Computed values

Calculations on a (100)-oriented film of gadolinium orthovanadate (GdVO4) (about 7 Å thick) with hybrid DFT (HSE06) yield an ionization potential of 8.32 eV.